Simulation summary

Sn3S2Se4 (C2/m), sheet, 1 layer by DFT-LDA -> ionization potential 6.32 eV
HfTaSe₂Te₂ (Pm) by PBE+D3(BJ) -> volume 24.4 Å³/atom
Cs₂SeBr₆(111) slab (Fm3̄m), 12.3 Å film by DFT (PBEsol) -> ionization potential 6.16 eV
Mg₄ZrN₄ (P4̄3m), Cu substitutional on Mg (site 2 of 2), 1 in 16 by MACE-MPA-0 (machine-learned potential) -> substitution energy 1.00 eV
TlGaSe₂ (I4/mcm) by MACE-MPA-0 (machine-learned potential) -> formation energy -0.58 eV/atom
Co₂Si (Pnma) by r2SCAN meta-GGA -> density of states within about 0.4 eV of the Fermi level 0.665 states/eV per atom, spin polarisation near the Fermi level -31.51 %, largest spin moment on one atom 1.073 μB
RuNiCu(110) slab (I4mm), 9.1 Å film by DFT (PBE) -> work function 4.71 eV
RhAl3 (Pm-3m), (111) surface, 17.7 Å film by DFT-LDA -> density of states within about 0.2 eV of the Fermi level 0.283 states/eV per atom